r2SCAN predicts that La2CuZn2 (C2/m) has an unscreened Drude plasma frequency ħω_p of 2.84 eV, a smallest principal Drude plasma energy ħω_p of 2.54 eV, a lowest plasmon excitation energy of 12.13 eV, a localised surface plasmon Q factor (−ε_1/ε_2) for 633 nm light of 0.42, a solar absorptance α_s (opaque) of 35 % and a VLT (10 nm film) of 24 %.

r2SCAN+rVV10 gives C12H10Br2CdN4S2 (C2/c, #15) an electric field gradient (EFG) V_zz at bromine nuclei of -12.2 ×10²¹ V/m², an EFG asymmetry parameter η at the Br site of 0.33, an unsigned quadrupole coupling constant (QCC) of Br of 91.1 MHz and a highest zero-field quadrupole resonance frequency of the Br nuclei of 46.4 MHz.

r2SCAN gives Zr3RhPd2Zn3 (P-62m, #189) an interband ε_2 averaged over 800–2500 nm of 39.

r2SCAN predicts that BaSrZn (I4mm, #107) has a ρλ figure of merit along the worst transport axis of 31.8 ×10⁻¹⁶ Ω m² and a current spin polarization of -1 %.

r2SCAN predicts that Y2Al2Ge3 (C2/m, #12) has a reflectivity at 450 nm of 48 %, a reflectivity at 550 nm of 48 %, a reflectivity at 633 nm of 49 % and a reflectivity at 650 nm of 49 %.

r2SCAN+rVV10 shifted to the HSE06 gap gives PbN2S2 (P212121, #19) a calculated absorption onset energy minus bandgap of 0.30 eV, a threshold energy for direct absorption of 10 per micrometer of 2.31 eV, an α at 589 nm (direct transitions only) of 1.7 per μm and an ideal solar cell efficiency η (thickness L = 0.5 μm, direct absorption) of 19.2 %.

r2SCAN gives ScCu2Sn2 (I4/mmm) an E_form of -0.2 eV/atom.

r2SCAN+rVV10 predicts that CeP2O6F2 (P-3m1, #164) has an ab-plane hole mass of 1.9 m₀ and a m_h* (∥ c) of 6.9 m₀.

r2SCAN gives Y6RuZn5 (Cmmm, #65) an average Bader volume per Y atom of 17.0 Å^3, an average Bader volume per Ru atom of 31.3 Å^3 and an average Bader volume per Zn atom of 26.2 Å^3.

r2SCAN gives NdOs4As12 (Im-3) a density of states at the Fermi level with spin-orbit coupling of 0.59 per eV per atom.

r2SCAN gives Ba2SnO2Se2 (I4/mmm, #139) a G-modulus of 30.5 GPa, a Young's modulus E of 77.2 GPa, a Poisson's ratio ν of 0.27, a crystal density of 6.13 g/cm³, a bulk modulus of 51.3 GPa and a universal anisotropic index of 2.7.

r2SCAN predicts that K2Sn2Ge2O7 (P-3m1) has a convex hull distance ΔE_hull of 0.0 meV atom⁻¹, an energy of cohesion of 4.58 eV/atom, a crystal density of 4.30 g/cm³ and a SOC-corrected formation energy of -1.821 eV/atom.